Simulation summary

Cr6Ni16Si7 (space group #225) by DFT (r2SCAN) -> 11 component of the elastic stiffness tensor in Voigt notation 313 GPa, 12 component of the elastic stiffness tensor in Voigt notation 124 GPa, 44 component of the elastic stiffness tensor in Voigt notation 104 GPa
CsClF6 (space group R-3m) by DFT (r2SCAN) -> splitting of the top two valence bands 1.50 eV
Ca3Mg7Zn4 (space group #12) by DFT (r2SCAN) -> Zn 3d orbital occupancy per atom 10, centroid of the occupied Zn 3d PDOS (EF = 0) -7.37 eV
Ca2YScS4 (space group #10) by DFT (r2SCAN) -> EFG Vzz (Y) -0.40 ×10²¹ V/m², EFG asymmetry (Y) 0.06, EFG Vzz (Sc) -0.24 ×10²¹ V/m², EFG asymmetry (Sc) 0.04, absolute value of the nuclear quadrupole coupling constant of scandium 1.26 MHz, highest ν_NQR(Sc) 0.271 MHz
BaIrAl6 (space group #123) by DFT (r2SCAN) -> R(450 nm) 47 %, R(550 nm) 47 %, R(633 nm) 47 %, R(650 nm) 49 %
Ca2AgAu7 (space group #115) by DFT (r2SCAN) -> energy width ΔE of the hyperbolic window 0.00 eV, average interband ε₂ between 800 and 2500 nm 28
Cu6Au2Ga (space group #12) by DFT (r2SCAN) -> average interband ε₂ between 800 and 2500 nm 48
calcium orthoborate (Ca3(BO3)2) (space group #2) by DFT (r2SCAN) -> K/G 1.99, longitudinal acoustic velocity 7.01 km/s, S-wave velocity VS 3.85 km/s, vm 4.29 km/s, θD 564 K, minimum lattice thermal conductivity 1.6 W m⁻¹ K⁻¹